Calculated properties

r²SCAN gives Sr2MgMoO6 [P21/c] a m_e* of 1.30 m_0. r²SCAN gives CaIn5Ga [P4/mmm] a bare plasma frequency ω_pl of 6.34 eV, a root mean square (RMS) electron velocity on the Fermi surface of 10.4 ×10⁵ m/s, a ρ_0λ product of 14.1 ×10⁻¹⁶ Ω m², a smallest intraband plasma frequency of 6.12 eV, a max. plasma freq. of 6.44 eV and a ρλ along the most favorable axis of 13.9 ×10⁻¹⁶ Ω m². r2SCAN shifted to the HSE06 gap predicts that InHo3S6 [Pnnm, No. 58] has an a-axis refractive index at 589 nm of 2.83, a refractive index along the b axis at 589 nm of 2.97 and a refractive index n_c at 589 nm of 2.86. r²SCAN predicts that ZnPd3Mg2 [Cmmm, No. 65] has a cell volume per atom of 15 Å³/atom.